Relaxed structures from a DFT study of Au on Ti's site in TiO2 (P42/mnm)

They can include metastable forms and reference structures, such as a clean host or a free molecule. Learned potentials proposed many of the starting structures, and made any amorphous part.

A periodic cell (AuO96Ti47, charge -3), relaxed in HSE06:
144
Lattice="0 9.1924 8.8595 9.1924 0 -8.8595 0 9.1924 -8.8595" pbc="T T T"
O 7.682 7.683 -14.766
O 8.31 5.49 -13.28
O 5.49 8.31 -13.279
Ti 6.908 11.477 -13.306
O 8.162 10.224 -12.956
O 7.776 7.778 -11.8
Ti 9.175 9.195 -11.819
Ti 4.652 9.252 -11.808
O 5.917 10.642 -11.765
O 7.743 12.47 -11.765
Ti 9.133 13.732 -11.807
Ti 6.885 6.866 -10.365
O 8.315 5.509 -10.346
O 5.508 8.316 -10.347
O 3.685 10.071 -10.326
O 8.291 10.091 -10.268
Ti 6.86 11.523 -10.289
O 5.489 12.9 -10.324
O 8.319 14.705 -10.326
O 7.744 3.277 -8.907
Ti 9.134 4.541 -8.865
O 6.002 6.004 -8.858
O 3.278 7.744 -8.91
Ti 4.552 9.122 -8.863
Ti 9.135 9.161 -8.872
O 7.784 7.783 -8.841
O 6 10.608 -8.846
O 7.777 12.386 -8.846
O 8.163 1.031 -7.716
O 1.031 8.163 -7.728
Ti 6.91 2.285 -7.368
O 5.474 3.716 -7.39
O 3.712 5.477 -7.392
O 8.297 5.49 -7.371
Ti 2.281 6.913 -7.367
Ti 6.853 6.865 -7.393
O 5.489 8.296 -7.372
O 3.704 10.077 -7.392
O 8.293 10.091 -7.365
Ti 2.295 11.501 -7.36
Ti 6.924 11.464 -7.407
O 5.494 12.893 -7.386
O 8.31 14.683 -7.392
Ti 6.876 16.083 -7.361
O 6.015 1.4 -5.906
O 3.194 3.195 -5.903
O 7.793 3.178 -5.906
Ti 4.617 4.576 -5.906
O 1.396 6.02 -5.906
O 5.999 5.999 -5.909
O 3.174 7.798 -5.906
O 7.786 7.786 -5.903
Au 0.015 9.179 -5.906
Ti 4.615 9.24 -5.906
O 5.986 10.598 -5.906
O 1.511 10.704 -5.905
O 3.229 12.423 -5.905
O 7.788 12.401 -5.906
Ti 4.639 13.748 -5.907
Ti 9.146 13.771 -5.906
O 5.963 15.157 -5.907
Ti 2.304 11.51 -4.451
Ti 6.885 16.091 -4.452
Ti 2.328 2.341 -4.42
O 5.478 3.72 -4.422
O 3.716 5.482 -4.42
O 8.301 5.494 -4.441
Ti 2.279 6.914 -4.446
Ti 6.926 6.937 -4.428
O 5.493 8.301 -4.44
O 3.703 10.076 -4.42
O 8.295 10.093 -4.448
Ti 6.924 11.46 -4.408
O 0.883 12.895 -4.419
O 5.493 12.892 -4.426
O 3.702 14.684 -4.424
Ti 2.331 16.054 -4.407
O 1.031 8.163 -4.084
O 3.19 3.191 -2.954
Ti 4.616 4.666 -2.974
O 6.002 6.004 -2.952
O 7.784 7.783 -2.969
O 6.001 10.609 -2.966
O 7.779 12.386 -2.966
O 1.419 15.191 -2.966
O 3.196 16.969 -2.966
Ti 0.072 4.642 -2.949
O 1.45 5.916 -2.902
O 3.278 7.744 -2.902
Ti 4.551 9.121 -2.95
O 1.414 10.608 -2.942
O 3.203 12.394 -2.926
Ti 4.585 13.776 -2.942
O 5.991 15.181 -2.927
O 0.877 3.685 -1.465
O 3.709 5.487 -1.465
Ti 6.926 6.905 -1.456
O 5.512 8.32 -1.466
O 3.682 10.067 -1.486
O 8.295 10.095 -1.544
Ti 2.289 11.461 -1.497
Ti 6.869 11.519 -1.526
O 0.873 12.874 -1.487
O 5.487 12.897 -1.488
O 3.707 14.677 -1.487
Ti 2.289 16.097 -1.526
O 0.906 17.484 -1.546
Ti 2.329 2.31 -1.447
Ti 2.284 6.909 -1.427
O 0.902 8.288 -1.406
O 1.45 15.108 -0.051
Ti 0.002 0.017 0.006
O 1.416 1.418 -0.012
O 3.205 3.204 -0.026
Ti 4.605 4.615 -0.009
O 1.417 5.999 0.014
O 5.992 5.991 -0.027
O 3.195 7.776 0.014
O 7.778 7.78 -0.011
Ti 4.655 9.254 -0.006
O 1.411 10.602 0.017
O 5.916 10.643 -0.048
O 3.19 12.384 0
Ti 0.072 13.834 -0.003
Ti 4.53 13.768 0.02
O 0.884 3.704 1.467
O 3.702 5.492 1.472
Ti 2.327 6.868 1.454
O 0.9 8.291 1.501
O 5.491 8.311 1.466
O 3.7 10.085 1.488
Ti 2.257 11.46 1.476
O 0.893 12.893 1.487
Ti 0.022 4.642 2.953
O 1.409 5.981 2.954
O 3.212 7.785 2.953
Ti 0.046 9.147 2.954
Ti 4.553 9.172 2.953
O 1.408 10.6 2.951
O 0.902 8.294 4.407
O 3.704 10.089 4.418
O 0.898 12.898 4.419
Ti 0.038 9.247 5.919
O 1.41 10.602 5.888

A periodic cell (AuO96Ti47, charge -2, net moment 1 μB), relaxed in HSE06:
144
Lattice="0 9.1924 8.8595 9.1924 0 -8.8595 0 9.1924 -8.8595" pbc="T T T"
Ti 9.169 9.17 -17.674
Ti 9.159 9.159 -14.793
O 7.794 7.795 -14.741
O 8.304 5.484 -13.289
Ti 6.897 6.893 -13.289
O 5.484 8.304 -13.289
O 8.299 10.102 -13.286
Ti 6.937 11.447 -13.295
O 7.79 7.79 -11.832
Ti 4.634 9.221 -11.81
O 5.995 10.603 -11.821
O 7.784 12.383 -11.806
O 8.311 5.49 -10.35
O 5.49 8.311 -10.351
Ti 6.943 6.936 -10.332
O 3.704 10.087 -10.333
O 8.305 10.089 -10.345
Ti 6.893 11.559 -10.331
O 5.478 12.867 -10.311
O 8.304 14.668 -10.329
Ti 9.184 4.587 -8.854
O 5.986 5.987 -8.942
O 7.787 7.787 -8.911
Ti 4.585 9.183 -8.851
O 6.008 10.59 -8.856
O 3.2 12.393 -8.852
O 7.779 12.39 -8.863
Ti 4.563 13.758 -8.855
O 7.764 3.222 -8.846
O 3.221 7.764 -8.846
O 1.421 10.614 -8.841
O 6 15.193 -8.807
O 7.801 16.994 -8.776
O 8.311 0.896 -7.365
Ti 6.792 2.31 -7.385
O 5.423 3.594 -7.444
O 3.593 5.424 -7.444
O 8.312 5.483 -7.39
Ti 2.311 6.793 -7.385
Ti 6.866 6.869 -7.388
O 0.896 8.312 -7.366
O 5.482 8.312 -7.39
O 3.696 10.09 -7.398
O 8.309 10.113 -7.407
Ti 2.253 11.449 -7.392
Ti 6.892 11.42 -7.388
O 5.482 12.891 -7.373
O 8.297 14.669 -7.368
Ti 6.844 16.044 -7.386
O 5.832 5.832 -6.306
O 7.842 7.842 -6.093
O 6 1.402 -5.893
O 3.167 3.168 -5.919
O 7.772 3.196 -5.918
Ti 4.587 4.586 -5.899
Ti 9.167 4.563 -5.905
O 1.401 6 -5.893
O 3.195 7.773 -5.918
Ti 4.566 9.177 -5.902
Ti 9.16 9.159 -5.872
O 1.408 10.601 -5.905
O 6.003 10.597 -5.913
O 3.197 12.39 -5.899
O 7.792 12.377 -5.897
Ti 4.56 13.752 -5.942
Ti 9.158 13.758 -5.909
O 5.997 15.19 -5.886
O 3.699 0.896 -4.43
O 0.896 3.699 -4.429
O 5.495 3.725 -4.436
O 8.371 5.416 -4.429
O 3.726 5.496 -4.437
Ti 2.26 6.945 -4.437
Au 6.893 6.894 -4.43
O 0.91 8.3 -4.427
O 5.415 8.372 -4.429
O 3.683 10.105 -4.43
O 8.292 10.063 -4.423
Ti 2.299 11.491 -4.431
Ti 6.854 11.537 -4.424
O 0.912 12.876 -4.429
O 5.489 12.879 -4.432
O 3.685 14.681 -4.432
Ti 2.339 16.039 -4.423
Ti 0.044 4.632 -2.953
Ti 4.627 4.629 -2.988
O 1.411 5.995 -2.962
Ti 4.622 9.228 -2.955
O 1.398 10.591 -2.96
O 3.187 12.38 -2.953
O 7.787 12.385 -2.966
Ti 0.031 13.805 -2.958
O 5.993 15.185 -2.977
O 3.193 16.98 -2.966
O 3.193 3.193 -2.948
O 3.19 7.784 -2.946
Ti 0.037 9.231 -2.917
O 6.015 10.592 -2.94
Ti 4.631 13.823 -2.926
O 1.399 15.207 -2.94
O 5.945 5.946 -2.766
O 7.954 7.956 -2.552
Ti 2.317 2.309 -1.494
O 0.895 3.705 -1.474
O 3.674 5.479 -1.452
Ti 2.367 6.898 -1.471
Ti 6.919 6.92 -1.471
O 0.897 8.305 -1.485
O 5.475 8.305 -1.469
O 3.697 10.091 -1.461
Ti 2.34 11.534 -1.468
Ti 6.994 11.477 -1.474
O 0.898 12.89 -1.461
O 5.476 12.892 -1.493
O 3.699 14.669 -1.493
Ti 2.282 16.185 -1.474
O 8.364 10.194 -1.415
O 1.001 17.557 -1.415
O 1.397 6.008 0.004
O 3.197 7.779 -0.003
Ti 0.03 9.223 -0.004
Ti 4.6 9.201 -0.006
O 1.395 10.588 -0.007
O 6.023 10.566 -0.013
O 3.174 12.367 -0.018
Ti 0.004 13.797 -0.008
Ti 4.617 13.81 -0.045
O 1.373 15.216 -0.013
O 0.897 3.697 1.462
O 3.698 5.483 1.486
Ti 2.226 6.89 1.472
O 0.92 8.309 1.452
O 5.476 8.298 1.492
O 3.7 10.083 1.475
Ti 2.278 11.478 1.493
O 0.891 12.893 1.475
O 1.405 6.004 2.947
O 1.402 10.594 2.949
O 3.184 7.792 2.963
Ti 4.555 9.156 2.953
O 0.869 8.292 4.437
Ti 2.299 11.488 4.429
Ti 0.008 9.201 5.899
O 1.427 10.62 5.92

A periodic cell (AuO96Ti47, charge -1), relaxed in HSE06:
144
Lattice="0 9.1924 8.8595 9.1924 0 -8.8595 0 9.1924 -8.8595" pbc="T T T"
O 7.79 7.775 -14.757
Ti 9.105 9.261 -14.737
O 8.3 5.485 -13.287
O 5.523 8.32 -13.303
O 8.275 10.107 -13.203
O 7.789 7.778 -11.797
Ti 4.579 9.095 -11.813
Ti 9.191 9.178 -11.801
O 5.986 10.619 -11.792
O 7.762 12.396 -11.793
Ti 6.885 11.473 -10.362
O 8.292 5.478 -10.329
Ti 6.955 6.899 -10.325
O 5.493 8.3 -10.325
O 3.69 10.064 -10.348
O 8.293 10.093 -10.317
O 5.479 12.905 -10.331
O 8.32 14.696 -10.346
Ti 4.622 4.627 -8.854
O 5.995 5.997 -8.859
O 3.168 7.791 -8.873
O 7.778 7.78 -8.859
Ti 4.615 9.243 -8.873
O 5.983 10.597 -8.856
O 7.785 12.398 -8.854
Ti 9.14 13.747 -8.871
Ti 4.653 13.845 -8.855
O 6.008 15.201 -8.857
O 7.792 3.17 -8.847
Ti 6.849 2.337 -7.385
O 5.457 3.736 -7.369
O 3.687 5.508 -7.385
O 8.3 5.491 -7.395
Ti 2.272 6.941 -7.423
Ti 6.846 6.945 -7.388
O 5.477 8.292 -7.389
O 3.701 10.085 -7.381
O 8.297 10.089 -7.403
Ti 2.274 11.521 -7.38
Ti 6.896 11.497 -7.356
O 5.497 12.89 -7.395
O 8.298 14.684 -7.382
O 0.884 8.314 -7.313
Ti 6.889 16.105 -7.348
O 8.115 1.078 -6.968
O 3.187 3.197 -5.906
Ti 4.524 4.614 -5.901
Ti 9.1 4.583 -5.908
O 1.39 6.014 -5.904
O 5.995 6.004 -5.902
O 3.178 7.803 -5.901
O 7.776 7.787 -5.922
Ti 4.562 9.234 -5.897
Ti 9.154 9.154 -5.92
O 1.414 10.593 -5.892
O 6 10.593 -5.916
O 3.193 12.378 -5.909
O 7.785 12.376 -5.913
Ti 4.569 13.734 -5.901
O 6.008 15.194 -5.907
O 5.881 1.482 -5.845
O 7.711 3.31 -5.841
O 8.305 10.078 -4.481
O 3.731 14.651 -4.455
Ti 2.355 16.058 -4.485
Ti 6.87 2.351 -4.374
O 0.892 3.708 -4.432
O 5.458 3.73 -4.405
O 3.684 5.506 -4.424
O 8.32 5.521 -4.415
Ti 6.865 6.843 -4.433
Ti 2.297 6.967 -4.423
O 0.887 8.307 -4.379
O 5.484 8.299 -4.431
O 3.708 10.085 -4.427
Ti 2.241 11.466 -4.415
Ti 6.968 11.475 -4.436
O 0.868 12.86 -4.443
O 5.505 12.875 -4.436
Ti 6.86 16.062 -4.426
O 3.187 3.193 -2.95
Ti 0.019 4.545 -2.966
O 6.001 6.006 -2.952
O 7.775 7.788 -2.961
Ti 4.671 9.201 -2.956
O 6.014 10.581 -2.954
O 3.196 12.378 -2.954
O 7.803 12.371 -2.961
Ti 4.653 13.749 -2.951
Ti 0.098 13.815 -2.951
O 1.481 15.072 -3.014
O 6.003 15.185 -2.96
O 3.309 16.902 -3.019
Ti 4.563 4.579 -2.948
O 1.402 6.002 -2.943
O 3.186 7.787 -2.946
O 1.415 10.597 -2.94
O 1.078 17.307 -1.892
Ti 2.333 2.319 -1.471
O 0.893 3.7 -1.48
O 3.697 5.496 -1.464
Ti 2.283 6.869 -1.505
Ti 6.937 6.91 -1.509
O 0.896 8.296 -1.456
O 5.491 8.297 -1.478
O 3.716 10.093 -1.469
O 8.311 10.074 -1.547
Ti 2.374 11.496 -1.477
O 0.893 12.892 -1.463
O 5.509 12.879 -1.475
O 3.737 14.649 -1.491
Ti 2.328 16.032 -1.474
Ti 6.917 11.444 -1.436
Au 0.002 0.003 0
O 1.412 1.413 0
O 3.175 3.176 0
Ti 0.011 4.627 0.007
O 1.403 5.983 -0.005
O 3.205 7.784 -0.002
O 7.783 7.783 -0.001
Ti 4.539 9.13 0.012
Ti 0.045 9.237 0.001
O 1.409 10.601 0.002
O 6.028 10.596 0.011
O 3.196 12.387 0
O 1.402 15.219 -0.01
O 0.871 3.688 1.49
O 3.71 5.477 1.471
Ti 2.289 6.879 1.501
O 0.897 8.291 1.458
O 5.503 8.319 1.487
O 3.699 10.083 1.464
Ti 2.275 11.532 1.481
O 0.9 12.907 1.471
O 1.425 5.984 2.933
O 3.203 7.76 2.933
Ti 4.633 9.289 2.95
O 1.406 10.608 2.94
Ti 0.034 13.873 2.956
O 0.914 8.274 4.344
O 3.668 10.06 4.443
Ti 2.272 11.421 4.426
Ti 0.082 9.116 5.878
O 1.4 10.605 5.89

A periodic cell (AuO96Ti47, net moment 1 μB), relaxed in HSE06:
144
Lattice="0 9.1924 8.8595 9.1924 0 -8.8595 0 9.1924 -8.8595" pbc="T T T"
O 7.779 7.782 -14.757
Ti 9.144 9.138 -14.726
O 5.486 8.298 -13.286
O 8.297 10.086 -13.277
Ti 6.868 11.463 -13.286
Ti 9.136 4.537 -11.811
O 7.787 7.79 -11.807
Ti 4.531 9.14 -11.81
Ti 9.145 9.159 -11.789
O 6.009 10.606 -11.815
O 7.788 12.386 -11.813
Ti 9.157 13.757 -11.812
O 8.295 5.485 -10.334
Ti 6.881 6.836 -10.344
O 5.482 8.298 -10.332
O 3.72 10.101 -10.343
O 8.298 10.085 -10.332
Ti 6.854 11.492 -10.348
O 5.493 12.898 -10.345
O 8.294 14.672 -10.343
O 7.795 3.18 -8.861
O 6.003 6.003 -8.859
O 3.179 7.796 -8.86
O 7.79 7.791 -8.86
Ti 4.662 9.211 -8.864
Ti 9.131 9.156 -8.857
O 6.002 10.6 -8.864
O 7.788 12.388 -8.856
O 5.977 15.166 -8.855
O 7.701 16.895 -8.855
Ti 6.929 2.373 -7.397
O 5.492 3.706 -7.386
O 3.704 5.493 -7.388
O 8.3 5.491 -7.384
Ti 2.373 6.921 -7.397
Ti 6.852 6.874 -7.39
O 5.489 8.301 -7.389
O 3.718 10.098 -7.376
O 8.301 10.088 -7.386
Ti 2.29 11.491 -7.357
Ti 6.936 11.547 -7.369
O 5.492 12.897 -7.372
O 8.29 14.672 -7.373
Ti 6.858 16.029 -7.394
O 8.29 0.913 -7.322
O 0.911 8.291 -7.323
O 6.002 1.405 -5.901
O 3.194 3.197 -5.912
O 7.789 3.198 -5.908
Ti 4.616 4.607 -5.887
Ti 9.167 4.635 -5.911
O 1.402 6.005 -5.902
O 5.999 6.003 -5.917
O 3.194 7.792 -5.909
O 7.788 7.793 -5.91
Ti 4.563 9.23 -5.904
O 1.417 10.615 -5.904
O 6.004 10.601 -5.902
O 3.202 12.4 -5.884
O 7.787 12.382 -5.906
Ti 4.576 13.752 -5.906
Ti 9.189 13.847 -5.898
O 5.988 15.186 -5.882
O 3.706 0.897 -4.431
Ti 2.321 2.367 -4.429
O 0.896 3.707 -4.429
O 5.493 3.708 -4.441
O 3.705 5.495 -4.441
O 8.303 5.494 -4.431
Ti 2.266 6.869 -4.427
Ti 6.917 6.965 -4.434
O 0.891 8.299 -4.418
O 5.492 8.305 -4.429
O 3.701 10.082 -4.43
O 8.301 10.09 -4.44
Ti 6.871 11.448 -4.434
Ti 2.239 11.494 -4.424
O 0.889 12.893 -4.427
O 5.487 12.894 -4.42
O 3.699 14.682 -4.418
O 8.298 14.679 -4.429
Ti 2.272 16.049 -4.433
Ti 6.841 16.093 -4.433
O 3.205 3.209 -2.977
O 1.411 6.013 -2.955
O 5.99 5.994 -2.973
O 3.191 7.791 -2.954
O 7.776 7.775 -2.957
Ti 4.567 9.156 -2.955
O 6 10.599 -2.954
O 7.791 12.384 -2.952
Ti 4.552 13.742 -2.968
O 1.406 15.194 -2.954
O 3.189 16.985 -2.952
Ti 4.634 4.651 -2.949
O 1.407 10.601 -2.947
O 3.194 12.388 -2.946
O 6.001 15.195 -2.946
Ti 2.373 2.337 -1.461
O 0.907 3.722 -1.482
O 3.705 5.496 -1.483
Ti 2.272 6.888 -1.489
Ti 6.933 6.878 -1.501
O 0.892 8.299 -1.474
O 5.478 8.295 -1.48
O 3.702 10.085 -1.475
O 8.284 10.099 -1.538
Ti 2.3 11.424 -1.469
Ti 6.843 11.489 -1.461
O 0.89 12.897 -1.472
O 5.488 12.893 -1.472
O 3.699 14.681 -1.471
Ti 2.294 16.034 -1.46
O 0.905 17.477 -1.536
Au 0.002 0.004 0
O 1.496 1.498 -0.003
O 3.224 3.223 -0.003
Ti 0.071 4.62 0
Ti 4.588 4.615 0.004
O 1.406 6.004 -0.005
O 3.194 7.79 0.003
Ti 4.637 9.162 0.005
O 1.411 10.601 0.002
O 6.012 10.591 -0.001
O 3.198 12.388 -0.002
Ti 4.543 13.739 0.004
Ti 0.036 13.754 0
O 1.399 15.204 0
O 0.903 3.722 1.48
O 3.703 5.495 1.485
Ti 2.354 6.944 1.491
O 0.895 8.302 1.476
O 5.477 8.293 1.482
O 3.708 10.089 1.477
Ti 2.271 11.46 1.488
O 0.897 12.9 1.472
Ti 0.013 9.189 2.934
O 1.406 10.602 2.946
O 1.406 6.007 2.958
O 3.188 7.788 2.954
Ti 4.603 9.25 2.953
O 0.896 8.304 4.417
Ti 0.077 9.268 5.87
O 1.418 10.611 5.902

A periodic cell (AuO96Ti47, charge +1), relaxed in HSE06:
144
Lattice="0 9.1924 8.8595 9.1924 0 -8.8595 0 9.1924 -8.8595" pbc="T T T"
O 7.788 7.791 -14.764
O 8.305 5.493 -13.291
Ti 6.965 6.875 -13.287
O 5.487 8.309 -13.291
O 8.303 10.087 -13.291
O 7.786 7.785 -11.813
Ti 4.635 9.166 -11.82
O 6.002 10.601 -11.813
O 7.785 12.38 -11.814
Ti 6.882 11.497 -10.355
O 8.304 5.489 -10.333
Ti 6.937 6.952 -10.333
O 5.491 8.302 -10.34
O 3.696 10.079 -10.334
O 8.299 10.092 -10.333
O 5.488 12.891 -10.33
O 8.296 14.679 -10.335
O 7.786 3.188 -8.857
Ti 4.677 4.614 -8.879
Ti 9.154 4.602 -8.876
O 6.002 6 -8.864
O 3.198 7.792 -8.9
O 7.781 7.789 -8.857
O 5.999 10.601 -8.858
O 3.19 12.383 -8.857
O 7.785 12.384 -8.858
Ti 4.604 9.235 -8.838
Ti 9.139 13.783 -8.843
O 8.312 0.88 -7.383
Ti 6.976 2.22 -7.383
O 5.463 3.731 -7.383
O 3.695 5.497 -7.383
O 8.296 5.492 -7.384
Au 2.3 6.892 -7.383
Ti 6.912 6.906 -7.383
O 0.904 8.289 -7.383
O 5.484 8.301 -7.383
O 3.703 10.074 -7.384
O 8.296 10.091 -7.383
Ti 2.227 11.509 -7.379
Ti 6.865 11.521 -7.384
O 5.49 12.893 -7.383
O 8.307 14.678 -7.383
Ti 6.838 16.13 -7.383
O 6.005 1.405 -5.91
O 3.192 3.189 -5.903
O 7.786 3.188 -5.909
Ti 4.619 4.549 -5.891
Ti 9.185 4.602 -5.892
O 1.399 5.996 -5.866
O 6.002 6 -5.902
O 3.198 7.792 -5.866
O 7.784 7.792 -5.911
Ti 4.624 9.223 -5.924
Ti 9.145 9.199 -5.916
O 1.403 10.599 -5.905
O 6 10.599 -5.909
O 3.19 12.382 -5.909
O 7.784 12.385 -5.908
Ti 4.593 13.827 -5.914
Ti 9.164 13.762 -5.928
O 6.001 15.194 -5.909
Ti 0.018 9.178 -5.837
Ti 6.902 2.31 -4.434
O 0.891 3.702 -4.427
O 5.489 3.698 -4.432
O 3.702 5.485 -4.413
O 8.296 5.484 -4.433
Ti 2.336 6.857 -4.356
Ti 6.857 6.851 -4.427
O 0.891 8.305 -4.419
O 5.483 8.294 -4.427
O 3.705 10.086 -4.431
O 8.293 10.086 -4.436
Ti 2.371 11.484 -4.444
Ti 6.873 11.514 -4.41
O 0.89 12.904 -4.431
O 5.493 12.895 -4.435
O 3.706 14.685 -4.436
O 6.004 5.999 -2.952
O 7.787 7.789 -2.957
Ti 9.122 9.133 -2.976
O 1.404 10.597 -2.951
O 6.004 10.6 -2.953
O 3.193 12.382 -2.956
O 7.784 12.381 -2.953
Ti 0.029 13.765 -2.962
Ti 4.638 13.858 -2.978
O 1.403 15.194 -2.963
O 6.002 15.19 -2.959
O 3.191 16.98 -2.963
O 3.194 3.189 -2.949
Ti 4.526 4.543 -2.93
Ti 0.028 4.555 -2.944
O 1.405 5.999 -2.944
O 3.191 7.788 -2.944
Ti 4.621 9.158 -2.943
Ti 0.061 9.252 -2.927
Ti 2.327 16.054 -1.552
Ti 2.287 2.225 -1.481
O 0.884 3.702 -1.476
O 3.698 5.485 -1.473
Ti 6.867 6.827 -1.465
O 0.895 8.303 -1.47
O 5.481 8.3 -1.477
O 3.71 10.089 -1.474
O 8.295 10.079 -1.476
Ti 6.88 11.487 -1.473
Ti 2.331 11.554 -1.483
O 0.899 12.903 -1.481
O 5.495 12.897 -1.476
O 3.707 14.683 -1.495
O 0.885 17.492 -1.488
Ti 2.273 6.903 -1.436
Ti 9.17 9.139 -0.065
O 1.401 1.405 -0.001
Ti 4.533 4.553 0.003
O 1.404 6.004 0.003
O 6.003 6.005 0.003
O 3.186 7.79 0.002
O 7.786 7.79 -0.001
Ti 4.572 9.227 -0.013
Ti 0.04 9.266 0.011
O 1.4 10.603 0.002
O 6.004 10.598 0.003
O 3.19 12.383 -0.004
O 1.398 15.189 -0.041
O 0.888 3.701 1.478
O 3.701 5.489 1.477
Ti 2.277 6.92 1.476
O 0.891 8.304 1.476
O 5.487 8.301 1.478
O 3.703 10.092 1.474
Ti 2.324 11.52 1.478
O 0.895 12.905 1.477
O 3.187 7.79 2.949
O 1.402 6.006 2.95
Ti 4.608 9.218 2.971
O 1.402 10.602 2.952
Ti 2.277 6.932 4.388
O 0.89 8.298 4.423
O 3.703 10.082 4.427
Ti 2.261 11.442 4.421
O 1.406 10.598 5.905

A periodic cell (AuO96Ti47, charge +1), relaxed in HSE06:
144
Lattice="0 9.1924 8.8595 9.1924 0 -8.8595 0 9.1924 -8.8595" pbc="T T T"
O 7.784 7.785 -14.756
O 8.302 5.485 -13.289
Ti 6.864 6.953 -13.265
O 5.491 8.296 -13.285
O 8.301 10.086 -13.278
Ti 9.124 4.537 -11.817
O 7.789 7.787 -11.808
Ti 4.524 9.135 -11.81
Ti 9.18 9.178 -11.771
O 6.008 10.605 -11.812
O 7.788 12.385 -11.811
Ti 9.142 13.751 -11.811
O 8.294 5.483 -10.338
Ti 6.902 6.83 -10.331
O 5.483 8.294 -10.334
O 3.709 10.088 -10.343
O 8.3 10.081 -10.333
Ti 6.855 11.474 -10.35
O 5.491 12.899 -10.334
O 8.3 14.683 -10.341
O 7.791 3.18 -8.861
O 6.002 5.996 -8.861
O 3.184 7.787 -8.861
O 7.789 7.784 -8.862
Ti 9.142 9.143 -8.86
Au 0.007 9.196 -8.86
Ti 4.667 9.197 -8.872
O 1.394 10.583 -8.859
O 6.004 10.596 -8.865
O 3.165 12.352 -8.861
O 7.79 12.387 -8.856
O 6.018 15.206 -8.859
O 7.807 16.995 -8.86
Ti 6.923 2.373 -7.402
O 5.49 3.704 -7.384
O 3.707 5.487 -7.386
O 8.297 5.485 -7.384
Ti 2.378 6.919 -7.402
Ti 6.839 6.859 -7.393
O 5.488 8.294 -7.39
O 3.711 10.093 -7.377
O 8.301 10.082 -7.388
Ti 2.341 11.529 -7.369
Ti 6.94 11.548 -7.374
O 5.493 12.903 -7.385
O 8.302 14.688 -7.377
O 8.298 0.899 -7.342
O 0.902 8.296 -7.342
Ti 6.93 16.095 -7.315
O 6.004 1.405 -5.901
O 3.195 3.196 -5.908
O 7.79 3.188 -5.908
Ti 4.566 4.56 -5.894
Ti 9.154 4.643 -5.915
O 1.406 6.003 -5.902
O 5.999 6.001 -5.911
O 3.189 7.79 -5.909
O 7.787 7.789 -5.91
Ti 4.561 9.238 -5.911
Ti 9.159 9.153 -5.947
O 1.407 10.601 -5.892
O 6.003 10.599 -5.906
O 3.193 12.387 -5.906
O 7.786 12.382 -5.91
Ti 4.611 13.799 -5.916
Ti 9.187 13.85 -5.902
O 6.003 15.196 -5.909
Ti 0.055 9.243 -5.828
Ti 6.856 6.933 -4.454
Ti 6.861 2.268 -4.434
O 0.896 3.7 -4.431
O 5.487 3.704 -4.429
O 3.706 5.486 -4.428
O 8.298 5.486 -4.433
Ti 2.274 6.858 -4.433
O 0.896 8.299 -4.419
O 5.49 8.294 -4.431
O 3.708 10.084 -4.43
O 8.299 10.084 -4.442
Ti 2.259 11.544 -4.408
Ti 6.856 11.457 -4.436
O 0.897 12.895 -4.426
O 5.487 12.896 -4.432
O 3.705 14.677 -4.431
Ti 2.268 16.042 -4.436
O 3.194 3.192 -2.954
Ti 4.607 4.605 -2.95
O 1.415 6.006 -2.952
O 6.004 6.001 -2.952
O 3.195 7.786 -2.952
O 7.785 7.782 -2.964
Ti 4.546 9.157 -2.959
O 1.407 10.598 -2.951
O 6.007 10.597 -2.955
O 3.195 12.385 -2.951
O 7.79 12.378 -2.955
Ti 4.59 13.778 -2.97
O 1.407 15.197 -2.955
O 5.999 15.189 -2.951
O 3.187 16.981 -2.955
Ti 2.363 2.322 -1.49
O 0.899 3.706 -1.481
O 3.71 5.488 -1.475
Ti 2.281 6.856 -1.49
Ti 6.95 6.896 -1.545
O 0.892 8.297 -1.475
O 5.493 8.297 -1.478
O 3.703 10.083 -1.479
O 8.295 10.087 -1.519
Ti 2.316 11.429 -1.476
Ti 6.836 11.482 -1.463
O 0.891 12.896 -1.473
O 5.487 12.892 -1.478
O 3.702 14.676 -1.477
Ti 2.292 16.025 -1.462
O 0.898 17.484 -1.519
Ti 0.08 4.591 0
Ti 4.691 4.692 0
O 1.408 6 -0.006
O 3.199 7.786 0.003
Ti 4.65 9.14 0.003
O 1.411 10.596 0
O 6.01 10.595 -0.002
O 3.198 12.383 -0.002
Ti 4.544 13.734 -0.001
Ti 0.038 13.75 -0.006
O 1.407 15.199 -0.001
O 0.901 3.711 1.477
O 3.713 5.491 1.472
Ti 2.358 6.938 1.485
O 0.893 8.298 1.473
O 5.496 8.301 1.476
O 3.706 10.085 1.479
Ti 2.257 11.449 1.469
O 0.897 12.895 1.471
O 3.192 7.784 2.95
Ti 4.582 9.256 2.948
O 1.406 10.601 2.949
O 1.408 6.003 2.954
O 0.893 8.298 4.416
O 3.703 10.085 4.426
Ti 2.262 11.518 4.409
Ti 0.05 9.239 5.827
O 1.408 10.597 5.889
